First-principles data

compound  symmetry  method  remark  formation energy [eV/atom]
AgIrHf2  P4/mmm  hybrid DFT (HSE06)  -  -0.47
Bi2Sr3S4Te2  R-3m  r2SCAN+D4  doubtful: it includes the strain energy of another functional's geometry  -1.52